Calculated properties

We ran r2SCAN-D4//ωB97X-D3(BJ) on the reactant complex of the gas-phase abstraction Cu(Me-amd) + OH → Cu(CH3NC(CH2)NCH3) + H2O (doublet; Me-amd: N,N'-dimethylacetamidinate) (remark: not checked against measurements) and found that its 298 K enthalpy referenced to the isolated reactants is -324.6 kJ/mol. When the N–Li complex (N_O–Li_i) in quartz (silica) [P3_221, no. 154] (charge +1, spin 1/2, about C1 symmetry, nucleus: O with 2 Si at 1.61 to 1.62 Å, 2.65 Å from the atom with the most spin) is calculated with HSE, the oxygen-17 hyperfine interaction tensor eigenvalue closest to zero is -5.92 MHz, the oxygen-17 hyperfine interaction tensor eigenvalue with the middle absolute value is -6.21 MHz, the oxygen-17 hyperfine interaction tensor eigenvalue farthest from zero is -19.2 MHz and the core-polarization contribution to the ¹⁷O isotropic hyperfine coupling constant is 3.17 MHz. We ran r²SCAN on an In atom (bonded to 5 O; 3.13 Å from the defect) at interstitial H (charge +1; as a hydroxyl; nearest metals Ga at 2.3 Å, Ga at 2.5 Å, Ga at 2.7 Å, In at 2.9 Å and In at 3.1 Å) in amorphous indium gallium oxide with an atomic In:Ga ratio of 1:5 (remark: not checked against measurements; a learned potential made the glass; without the cell's charged background, about 0.2 eV higher per unit of positive charge; with the core hole its sign may differ) and found that its initial-state In 1s core-level shift (CLS) from the mean In binding energy in the defect-free film is 0.48 eV and its initial-state chemical shift of the In 1s XPS binding energy from the same atom's defect-free value is 0.36 eV. When Mg substituting for Si at an a-type threading edge dislocation (TED) in hexagonal silicon carbide [P6_3mc, no. 186] (polytype 4H, 1/3⟨11-20⟩(1-100) slip system, ξ = [0001], minimum-energy core among those found, linear defect density of 1 per 10.1 Å) is calculated with r²SCAN (remark: not checked against measurements), the core-site defect level (+1/0) above bulk Ev is 0.72 eV, the core-site defect level (0/-1) above bulk Ev is 1.32 eV, the ε(+1/0) − E_VBM in the bulk is 0.07 eV, the ε(0/-1) − E_VBM in the bulk is 0.45 eV and the ε(-1/-2) − E_VBM in the bulk is 0.84 eV. We ran LAK ΔSCF on r2SCAN geometries on an O atom (of a hydroxyl; neighbours In at 2.18 Å (which has 5 O), In at 2.22 Å (4 O), In at 2.59 Å (6 O); H at 0.991 Å; 0.99 Å from the defect) at an O vacancy holding two H (charge +2; as one H on metal and a hydroxyl; the missing O was bonded to 4 In; nearest metals In at 1.9 Å, In at 2.4 Å, In at 2.5 Å, In at 2.9 Å and Zn at 3.5 Å) in amorphous indium zinc oxide with an atomic In:Zn ratio of 2:1 (remark: a learned potential made the glass; without the cell's charged background, about 0.2 eV higher per unit of positive charge) and found that its O 1s core-level binding energy shift relative to the O average in the defect-free film is 1.59 eV. We ran HSE06 on r2SCAN geometries on an In atom (with a share of the trapped electrons; neighbours O at 2.18, 2.18 and 2.24 Å; nearest metal Zn at 2.56 Å; 1.91 Å from the defect) at an O vacancy holding one H (charge -1; as H on metal; the missing O was bonded to 2 In and 2 Zn; nearest metals Zn at 1.9 Å, In at 1.9 Å, Zn at 2.4 Å, In at 2.6 Å and Zn at 3.0 Å) in amorphous indium zinc oxide with an atomic In:Zn ratio of 1:2 (remark: such values missed their lab check, which had only other elements; a learned potential made the glass; it may ionize in a larger cell; metals trap two of the electrons, and in HSE06 such forms are almost never as stable as charge +1) and found that its ¹¹⁵In quadrupole coupling C_Q (eQV_zz/h) is 438 MHz and its quadrupolar asymmetry parameter ηQ is 0.51. We ran rev-vdW-DF2 on solid Cu(hfac)2(C4H4N2) (C4H4N2 has SMILES c1cncnc1) (molecules joined by long bonds, space group I41cd, 8 formula units per primitive cell) and found that its mean r(Cu–O) is 1.982 angstrom, its mean r(Cu–N) is 2.013 angstrom, its shortest O···H contact between neighbouring molecules is 2.33 angstrom, its shortest F···C contact between neighbouring molecules is 2.94 angstrom, its smallest intermolecular F–F separation is 2.65 angstrom and its shortest Cu···N contact between neighbouring molecules is 2.39 angstrom. We ran rev-vdW-DF2//r2SCAN+rVV10 on the reaction O(surface) + 2 HCl(g) → 2 Cl(surface) + H2O(g) on initially clean α-Al2O3(1-102) slab in which 6.6 oxygen atoms per nm² have each been exchanged for 2 Cl (1.22 nm^2 surface supercell) (remark: not checked against measurements; a rebuilt layer, which a real surface needn't reach) and found that its coverage-averaged reaction energy, 0 → this coverage is -0.58 eV and its coverage-averaged reaction energy, 4.1 nm⁻² → this coverage is 0.25 eV. We ran HSE06 on r2SCAN geometries on an O atom (bonded to 1 In, 1 Ga and 1 Zn; 1.84 Å from the defect) at interstitial H (charge -1; as a hydroxyl; nearest metals Zn at 2.3 Å, Zn at 2.4 Å, Ga at 2.6 Å, In at 2.6 Å and In at 3.0 Å) in amorphous 1:3:2 indium-gallium-zinc oxide (remark: such values missed their lab check; a learned potential made the glass; metals trap two of the electrons, and in HSE06 such forms are almost never as stable as charge +1) and found that its ¹⁷O NMR quadrupolar coupling parameter C_Q is 5.10 MHz. We ran optB88-vdW//rev-vdW-DF2 on the reaction MoCp2Cl2(g) + 2 CH3CH2OH(g) → Mo(s) + 2 CpH(g) + 2 CH3CHO(g) + 2 HCl(g) (remark: this method missed its lab check, putting depositions too far uphill) and found that its electronic energy of reaction is 3.01 eV, its reaction free energy ΔG(T = 200 °C, pi = 1 bar for each gas) is 0.21 eV, its reaction free energy ΔG(T = 300 °C, pi = 1 bar for each gas) is -0.27 eV and its reaction free energy ΔG(T = 400 °C, pi = 1 bar for each gas) is -0.75 eV. We ran harmonic transition-state theory on rev-vdW-DF2 on the decomposition SiHOCH(CH3)2* → CH3CH(CH3)O* + SiH* on Si/Ti-terminated C54-structured TiSi2(131) (axes a < b < c) (remark: this method missed its lab check on barriers) and found that its log10 of the forward rate constant in s⁻¹ at 200 °C is 11.7, its log10 of the forward rate constant in s⁻¹ at 300 °C is 11.9, its log10 of the forward rate constant in s⁻¹ at 400 °C is 12.0 and its log10 kb (s⁻¹ per site, unit coverages) at 300 °C is 7.9. We ran LAK on r2SCAN geometries on an H atom (of a hydroxyl; nearest O at 0.987 and 1.62 Å; its O has Ga at 1.85 Å (which has 4 O), Ga at 2.09 Å (5 O)) at interstitial H (charge +1; as a hydroxyl; nearest metals Ga at 2.3 Å, Ga at 2.4 Å, Ga at 2.6 Å, Zn at 2.6 Å and Zn at 3.0 Å) in amorphous gallium zinc oxide with an atomic Ga:Zn ratio of 2:1 (remark: such values missed their lab check, which had only other elements; a learned potential made the glass) and found that its ²H C_Q is 0.217 MHz and its quadrupolar asymmetry parameter ηQ is 0.15. We ran ωB97M-V//ωB97X-D3(BJ) on the gas-phase dissociative ionization e⁻ + Fe(dmbd)(CO)3 → Fe(CO)3⁺ + dmbd + 2 e⁻ (dmbd: 2,3-dimethylbutadiene) (remark: not checked against measurements; far from the other functionals) and found that its thermochemical threshold at 0 K is 9.06 eV. When Bi on Si's site next to interstitial Si in diamond cubic Si [Fd-3m] (net spin 1 μB at charge 0 and 0 μB at charge -1) is calculated with HISS (remark: it has rearranged away from the named sites; this method missed its lab check), the E(−1/0) - E_VBM is 1.16 eV and the E_CBM - E(−1/0) is 0.26 eV. We ran ωB97X-D3(BJ) on the transition state of the gas-phase oxygen transfer Cu(hfac) + N2O → CuO(hfac) + N2 (triplet path, step 2 of 2; hfac: hexafluoroacetylacetonate) and found that its r(N–O) of the scissile bond is 1.54 angstrom, its nitrogen-oxygen bond order from Mayer analysis for the bond that the reaction breaks is 0.74, its Cu–O distance (bond formed in the reaction) is 1.84 angstrom and its Cu-O Mayer bond order (bond formed by the reaction) is 0.85. When a Zn atom (bonded to 4 O at 2.00 to 2.07 Å) in amorphous 3:1:1 indium-gallium-zinc oxide (defect-free, melt-quenched sample 5) is calculated with HSE06 on r2SCAN geometries (remark: such values missed their lab check; a learned potential made the glass), the ⁶⁷Zn quadrupole coupling C_Q (eQV_zz/h) is 9.5 MHz. We ran HSE on Si on Zr's site next to Y on Zr's site in monoclinic ZrO2 [P21/c] (charge 0, spin 1/2, about C1 symmetry) (remark: a lower, rearranged state exists) and found that its summed spin population Σρ(O) is 1.03 electrons, its summed spin population Σρ(Si) is 0.00 electrons, its summed spin population Σρ(Y) is 0.00 electrons and its summed spin population Σρ(Zr) is -0.03 electrons. We ran a mean-field microkinetic model on RPBE//rev-vdW-DF2 (worse than guessing on published processes) on thermal ALD of Ru on Ru(10-11) using Ru(tmm)(CO)3 and HCOOH (doses: 10 Pa for 2 s then 100 Pa for 10 s, with 5 s purges, tmm: trimethylenemethane) (remark: this model missed its lab check; the model has no sink for the precursor's carbon, so any that stays limits growth; no sign that the precursor is stable) and found that its ALD process window, max. temperature (50–400 °C scanned) is 400 °C. We ran r2SCAN molecular dynamics on a PKA on the Ga sublattice of hexagonal gallium nitride [P6_3mc, no. 186] (wurtzite phase, primary knock-on atom with 4 N nearest neighbors, 192-atom simulation cell, T = 0 K, initial velocity along [-0.73 1 -0.27 -0.28], 43° from the vector to a nearest neighbor, aimed 1.0 Å wide of the N atom 3.6 Å ahead) (remark: not checked against measurements; the damage is inferred, as a replacement chain ran right across the periodic cell; from the kinematics of one head-on collision with a free atom) and found that its minimum incident H ion energy to transfer the threshold displacement energy (any surviving defect) is 1050 eV, its minimum incident He ion energy to transfer the threshold displacement energy (any surviving defect) is 287 eV, its minimum incident B ion energy to transfer the threshold displacement energy (any surviving defect) is 127 eV, its minimum incident F ion energy to transfer the threshold displacement energy (any surviving defect) is 87.7 eV, its minimum incident Ar ion energy to transfer the threshold displacement energy (any surviving defect) is 63.7 eV and its minimum incident As ion energy to transfer the threshold displacement energy (any surviving defect) is 59.1 eV. We ran r²SCAN on a Na substitutional on Si (Na_Si) in orthorhombic silicon carbodiimide nitride [Aea2, no. 41] and found that its Bader charge on Na for defect charge state q = +3 is 0.91 e, its Bader charge on Na for defect charge state q = 0 is 0.89 e, its Bader charge on Na for defect charge state q = -1 is 0.88 e, its Bader charge on Na for defect charge state q = -2 is 0.87 e and its Bader charge on Na for defect charge state q = -3 is 0.86 e. When the reaction WO2Cl2(g) + 3 SiH4(g) → W(s) + SiCl2(g) + 2 SiO(g) + 6 H2(g) is calculated with ωB97M(2) with measured sublimation enthalpies (remark: the same calculation in ωB97M-V missed its lab check), the 298 K reaction enthalpy is 3.21 eV. When an O atom (of a hydroxyl; neighbours Ga at 1.93 Å (which has 4 O), Ga at 2.17 Å (5 O); H at 0.971 Å; 0.97 Å from the defect) at interstitial H (charge +1; as a hydroxyl; nearest metals Ga at 2.4 Å, Ga at 2.7 Å, Ga at 2.7 Å, Ga at 3.4 Å and In at 3.5 Å) in amorphous 2:3:1 indium-gallium-zinc oxide (1 eV line broadening, absolute energy scale set by the measured peak of ZnO) is calculated with r2SCAN with half a core hole (remark: not checked against measurements; a learned potential made the glass), the cross section at the 1st of 3 maxima in the O K-edge NEXAFS spectrum is 1.69 Mb, the O K-edge XANES peak height (absolute cross section, 2nd of 3 peaks) is 1.32 Mb and the absolute height of the 3rd of 3 oxygen K-edge absorption peaks is 0.46 Mb. We ran HSE06 on r2SCAN geometries on a Ga atom (bonded to 4 O; 3.02 Å from the defect) at an O vacancy holding two H (charge 0; as two H on metals; the missing O was bonded to 2 In and 2 Ga; nearest metals Ga at 1.8 Å, In at 2.3 Å, Ga at 2.5 Å, In at 2.6 Å and Ga at 3.5 Å) in amorphous In-Ga oxide (In:Ga = 3:1) (remark: such values missed their lab check; a learned potential made the glass) and found that its NQCC C_Q for Ga-71 is -13.4 MHz. When vanadium (V, which isn't a vacancy) on Mg's site in MgAl2O4 spinel [Fd-3m] is calculated with r2SCAN with HSE06 band edges (remark: a further charge may be stable; a charge may not be stable; this method missed its lab check), the lowest stable charge state is -1 e. We ran PW6B95-D3(BJ)//ωB97X-D3(BJ) on an intermediate of the gas-phase silylation Ta((CH3)3CN)(N(CH3)2)3 + SiHCl3 → Ta((CH3)3CN)(N(CH3)2)2(SiCl3) + HN(CH3)2 (total spin 0, its only reacting bonds being the reactant-side Ta-N and the product-side H-N) (remark: not checked against measurements) and found that its 298 K enthalpy referenced to the isolated reactants is -20.1 kJ/mol. When the Hf–H complex (Hf_Al–H_i) in 2H-aluminum nitride (Cs-symmetric defect, net charge 0) is calculated with r²SCAN, the interatomic distance d_H–Al from the defect H, averaged over 2 adjacent Al atoms is 1.805 angstrom and the total spin magnetic moment is 0 μ_B. When V_O defect in the interface region of HfO2 on GaN(0001) (0.8 Å into the amorphous HfO2 from interface 1, the Ga face, (0001), of GaN against HfO2, at a site bonded to 1 Ga + 2 Hf, Fermi level at the VBM of GaN, against O2 molecules) is calculated with HSE (remark: one site in one model; not checked against measurements), the formation energy, charge state -1 is 9.23 eV and the formation energy, charge state -2 is 13.47 eV. When InGaZnO4:B (R3m, 25% substitution on the Zn site, [B] = 3.1×10²¹ cm⁻³) (periodically doped crystal, Ga and Zn segregated by layer, neutral dopants in a Cs configuration, cell held at the pristine r2SCAN size and shape, no spin-orbit interaction) is calculated with TASK on r2SCAN geometries (remark: the same calculation in HSE06 missed its lab check; the host is distorted throughout the cell; another form is close in energy, and other methods may prefer it), the optical effective mass of the conduction electrons is 0.680 m_e and the unscreened plasma energy ħω_p is 2.49 eV. We ran r2SCAN + a Boltzmann size-effect model on D1a WNi4 ((111) single crystal, transport along [10-1], fully diffuse surface scattering (p = 0)) (remark: not checked against measurements; its bulk resistivity comes from a calculation that missed its lab check) and found that its line resistivity at 295 K (5 nm CD, aspect ratio 1) is 56.3 uOhm cm, its line resistivity at 295 K (10 nm CD, aspect ratio 1) is 42.0 uOhm cm and its line resistivity at 295 K (20 nm CD, aspect ratio 1) is 35.0 uOhm cm. When vacant O site near the boundary between non-crystalline ZrO2 and non-crystalline Al2O3 (in the amorphous Al2O3, 5.2 Å away from interface 1) is calculated with TASK (remark: one site in one model; a nearby site is lower; a lower state of another sort isn't counted; a lower structure may be missing; the same calculation in HSE06 missed its lab check), the thermodynamic transition level ε(+2/0) relative to the valence band maximum of amorphous ZrO2 is 2.33 eV. When the entrance-channel complex of the gas-phase WO2Cl2 + Ga(CH3)3 → WO2(CH3)Cl + Ga(CH3)2Cl exchange reaction (spin singlet) is calculated with ωB97X-D3(BJ), the r(W–Cl) of the scissile bond is 2.28 angstrom, the tungsten-chlorine bond order from Mayer analysis for the bond that the reaction breaks is 1.09, the r(Ga–C) of the scissile bond is 2.12 angstrom, the gallium-carbon bond order from Mayer analysis for the bond that the reaction breaks is 0.60, the W–C distance (bond formed in the reaction) is 2.53 angstrom and the W-C Mayer bond order (bond formed by the reaction) is 0.45. We ran PBEsol ΔSCF on r2SCAN+rVV10 geometries on a Si atom (in SiH3; bonded to 3 H, and to S of the surface) of the adsorbed product of the step S-H* + SiH3(NiPr2) → S-SiH3* + HNiPr2 on Ge(100)-(2×1), with one SH and one H on each dimer, and every SH on the same side of the row (coverage 0.78 per nm²) (remark: not checked against measurements; the product may have lower forms) and found that its ΔEB(Si 2p3/2) relative to gaseous SiH3(NiPr2) (reference Si bound to 3 H and N) is -0.78 eV.